First-principles data

A surface Hf atom (bonded to 6 O, and to C of the adsorbate; 0.8 Å below the adsorbate-free surface's top heavy atom) beside intact adsorbed GaMe3 on clean (-111)-oriented monoclinic HfO2 surface (surface coverage 0.76 nm⁻²) was studied in r2SCAN on r2SCAN+rVV10 geometries, where its Bader charge of Hf (ground state) equals 2.64 e and its Bader charge of Hf (with the core hole, counting its charge) equals 2.74 e.